Calculated properties

crystal & case & theory & remark & result \\
\hline
dangling bond on an N atom bonded to two Si atoms close to the interface of nitrided SiO$_{2}$ with Si(110) & 0.3 Å into the amorphous SiO2 from interface 2, total charge +1, reaction: among the atoms of N-H + H on an anion, a step that breaks Si-Si, Si-H, Si-H and N-H and forms Si-N, Si-Si and H-H & HSE06 & one path at one site in one model; a more direct path may be much lower; not checked against measurements & forward barrier 1.89 eV; reverse barrier 1.55 eV \\
C dangling bond (backed by three Si, a C adatom on the hollow site) near the interface of SiO2 on the polar faces of 4H-SiC (model 4) & 0.5 Å into the amorphous SiO2 from interface 1, the Si face, (0001), of 4H-SiC against SiO2, total charge 0, reaction: C• + H2 → C-H + H & r²SCAN+rVV10 & one path at one site in one model; the released atom ends up bonded, not free; the same calculation in HSE06 missed its lab check & forward barrier 0.44 eV; reverse barrier 2.64 eV; reaction energy (final less initial state) -2.21 eV \\
non-defect Ga-O bond near the interface of a-InGa$_{3}$Zn$_{2}$O$_{8}$ covered by a-HfO$_{2}$ & 2.2 Å into the amorphous InGa3Zn2O8 from interface 1, total charge 0, reaction: Ga-O + H2O → Ga-OH + H-O & RPBE & one path at one site in one model; may include a change elsewhere in the stack; not checked against measurements & forward barrier 0.66 eV; reverse barrier 0.59 eV; reaction energy (final less initial state) 0.07 eV \\
oxygen vacancy near the a-SiO$_{2}$/a-InGaZnO$_{4}$ interface (model 2) & 3.4 Å into the amorphous InGaZnO4 from interface 2, total charge 0, reaction: the O vacancy + H2 → 2 H on its cations & HSE06 & one path at one site in one model; not checked against measurements & forward barrier 0.56 eV; reverse barrier 0.81 eV; reaction energy (final less initial state) -0.25 eV \\
near-interface Ga dangling bond backed by three N, Si$_{3}$N$_{4}$ on the polar faces of Al$_{0.25}$Ga$_{0.75}$N & 0.6 Å into the Al0.25Ga0.75N from interface 1, the metal face, (0001), of Al0.25Ga0.75N against Si3N4, total charge +1, reaction: Ga-H + H on an anion → bare Ga + H2 & r2SCAN & one path at one site in one model; not checked against measurements & forward barrier 1.30 eV; reverse barrier 0.39 eV; reaction energy (final less initial state) 0.92 eV \\
SiO2 on Si0.75Ge0.25(001) strained to Si & Si dangling bond (backed by two Si and one Ge, a centre of the Pb family) near the interface, 0.9 Å into the Si0.75Ge0.25 from interface 1, total charge 0, reaction: Si-H → bare Si + H on a nearby anion & RPBE & one path at one site in one model; the same calculation in HSE06 missed its lab check & forward barrier 1.77 eV; reverse barrier 0.03 eV; reaction energy (final less initial state) 1.74 eV \\
V_O near the interfaces of a HfO$_{2}$/SiO$_{2}$ bilayer on Si(001) & 0.3 Å into the Si from interface 1, the upper (001) face of Si against SiO2, total charge 0, reaction: among the atoms of Si-Si + HCl, a step that breaks Si-Si, Hf-Cl and O-H and forms Si-H, Si-Cl and Si-H & HISS & one path at one site in one model; a more direct path may be much lower; an end point may not be fully relaxed; more than one step, with one saddle converged; not checked against measurements & forward barrier 2.10 eV \\
an N dangling bond (backed by three Ga) near the interface of Al2O3 on GaN(0001) & 1.1 Å into the GaN from interface 2, the N face, (000-1), of GaN against Al2O3, total charge +1, reaction: among the atoms of N-H + H on an anion, a step that breaks N-H, Al-O, Al-O, Al-O and O-H and forms N-H, Al-O, O-Al, Al-O and O-H & HISS & one path at one site in one model; a more direct path may be much lower; not checked against measurements & forward barrier 1.18 eV; reverse barrier 1.45 eV \\
•Ge≡Ge3 defect near the GeO$_{2}$/Ge(001) interface & 1.5 Å into the Ge from interface 2, total charge +1, reaction: Ge-H → bare Ge + H in a nearby bond & HSE06 & one path at one site in one model; a carrier stays in the bands, so the reacting atoms have another charge; not checked against measurements & forward barrier 2.04 eV; reverse barrier 0.62 eV; reaction energy (final less initial state) 1.41 eV \\
near-interface As dangling bond backed by Al, Ga and In (one each) in an Al$_{2}$O$_{3}$ on As-terminated In$_{0.5}$Ga$_{0.5}$As(001) stack & 1.1 Å into the In0.5Ga0.5As from interface 1, the upper As-terminated (001) face of In0.5Ga0.5As against Al2O3, total charge 0, reaction: among the atoms of As• + HF, a step that breaks F-H and forms As-H & r²SCAN+rVV10 & one path at one site in one model; a more direct path may be much lower; not checked against measurements & forward barrier 0.05 eV; reverse barrier 0.74 eV \\
V_O defect in the interface region of a-La$_{2}$O$_{3}$ on a-HfO$_{2}$ & 0.5 Å into the amorphous La2O3 from interface 1, total charge +1, reaction: H in the O vacancy → the vacancy + H on a nearby anion & HSE06 & one path at one site in one model; not checked against measurements & forward barrier 3.09 eV; reverse barrier 0.48 eV; reaction energy (final less initial state) 2.61 eV \\
V_O defect in the interface region of a-HfO$_{2}$ on a-In$_{2}$O$_{3}$ & 0.3 Å into the amorphous In2O3 from interface 2, total charge +1, reaction: H in the O vacancy → the vacancy + H on a nearby anion & HISS & one path at one site in one model; not checked against measurements & forward barrier 1.79 eV \\
O monovacancy near the interface of ZnO(11-20) capped with amorphous Al$_{2}$O$_{3}$ & 5.5 Å into the ZnO from interface 1, total charge +1, reaction: H in the O vacancy → the vacancy + H on a nearby anion & HSE06 & one path at one site in one model; not checked against measurements & forward barrier 2.00 eV \\
normal O site near the interface of an amorphous HfO$_{2}$ film on amorphous InGaZn$_{4}$O$_{7}$ & 1.8 Å into the amorphous InGaZn4O7 from interface 1, total charge +1, reaction: O-H → H on another O, sought towards the channel's middle & HISS & one path at one site in one model; not checked against measurements & forward barrier 0.40 eV; reverse barrier 0.14 eV; reaction energy (final less initial state) 0.26 eV \\
Si4O5N2 on Si(001) & Si dangling bond (backed by three Si, a model of the Pb1 centre) near the interface, 1.0 Å into the Si from interface 2, total charge 0, reaction: Si-H + HF → Si-F + H2 & HSE06 & one path at one site in one model; not checked against measurements & forward barrier 1.41 eV; reverse barrier 1.82 eV; reaction energy (final less initial state) -0.41 eV \\
non-defect Al-O bond near the interface of a-InGaZnO$_{4}$ covered by a-Al$_{2}$O$_{3}$ & 0.1 Å into the amorphous InGaZnO4 from interface 1, total charge 0, reaction: Al-O + H2 → Al-H + H-O & HSE06 & one path at one site in one model; the bonds that change differ from those named; a doubtful saddle; no saddle lies above both ends; not checked against measurements & forward barrier 1.58 eV; reverse barrier 0.00 eV \\
trivalent Si center back-bonded to two N atoms and one O atom near the Si(001)/Si$_{2}$N$_{2}$O interface & 3.4 Å into the amorphous Si2N2O from interface 2, total charge 0, reaction: Si-H + H′2 → Si-H′ + HH′ & RPBE & one path at one site in one model; not checked against measurements & forward barrier 2.28 eV; reverse barrier 2.28 eV; reaction energy (final less initial state) 0.00 eV \\
near-interface As dangling bond back-bonded to three Ga atoms in HfO$_{2}$/GaAs(110) & 1.2 Å into the GaAs from interface 2, the lower (110) face of GaAs against HfO2, total charge +1, reaction: among the atoms of As-H + H on an anion, a step that breaks As-H and O-H and forms As-H and As-H & r2SCAN & one path at one site in one model; a more direct path may be much lower; not checked against measurements & forward barrier 1.41 eV \\
N vacancy near the Si$_{3}$N$_{4}$/GaN interface, polar faces of GaN & 5.1 Å into the amorphous Si3N4 from interface 1, the Ga face, (0001), of GaN against Si3N4, total charge +1, reaction: among the atoms of the N vacancy + H2, a step that breaks Si-N, Si-N and H-H and forms H-Si, N-Si, Si-H, Si-H and Si-N & HISS & one path at one site in one model; a more direct path may be much lower; not checked against measurements & forward barrier 0.58 eV \\
regular In–O bond near the a-Al$_{2}$O$_{3}$/bixbyite In$_{2}$O$_{3}$(001) interface & 0.6 Å into the bixbyite In2O3 from interface 2, total charge 0, reaction: In-O + H2O → In-OH + H-O & r2SCAN & one path at one site in one model; the reactants have a lower arrangement; not checked against measurements & forward barrier 0.65 eV; reaction energy (final less initial state) 0.38 eV \\
trivalent silicon defect (neighbors: 2 Ge + 1 O) near the interface of Si-lattice-matched strained Si$_{0.75}$Ge$_{0.25}$(001) with a HfO$_{2}$-on-SiO$_{2}$ dielectric & 0.4 Å into the Si0.75Ge0.25 from interface 4, the lower (001) face of Si0.75Ge0.25 against SiO2, total charge 0, reaction: Si-H + H2O → Si-OH + H2 & RPBE & one path at one site in one model; not checked against measurements & forward barrier 2.28 eV \\
V_O defect in the interface region of a-ZrO$_{2}$ on a-SiO$_{2}$ & 1.2 Å into the amorphous ZrO2 from interface 1, total charge 0, reaction: the O vacancy + H2 → 2 H on its cations & RPBE & one path at one site in one model; the bonds that change differ from those named; the H2 is bound to the site; may include a change elsewhere in the stack; not checked against measurements & forward barrier 0.15 eV; reverse barrier 1.57 eV; reaction energy (final less initial state) -1.42 eV \\
non-defect Si-O bond near the interface of a-SiO$_{2}$ covered by a-HfO$_{2}$ & 1.3 Å into the amorphous SiO2 from interface 1, total charge 0, reaction: Si-O + a free H atom → Si• + H-O & r2SCAN & one path at one site in one model; the bonds that change differ from those named; the path may cross electronic states; an end point may not be fully relaxed; more than one step, with one saddle converged; not checked against measurements & forward barrier 1.96 eV \\
V_O defect in the interface region of a-Al$_{2}$O$_{3}$ on a-InGa$_{3}$Zn$_{2}$O$_{8}$ & 0.4 Å into the amorphous Al2O3 from interface 2, total charge +1, reaction: H in the O vacancy → the vacancy + H on a nearby anion & HISS & one path at one site in one model; not checked against measurements & forward barrier 1.87 eV \\